{"formula": "a Si vacancy near the interface of pseudomorphic Si0.75Ge0.25 on Si(001)", "case": "3.4 Å into the Si0.75Ge0.25 from interface 1", "xc": "HSE06 hybrid DFT", "remark": "one site in one model; shallow levels aren't counted; a nearby site is lower; a lower state of another sort isn't counted", "thermodynamically stable charge state for E_F at the Si0.75Ge0.25 valence band maximum [e]": 0.00, "stable defect charge state at E_F = E_C of Si0.75Ge0.25 [e]": -2}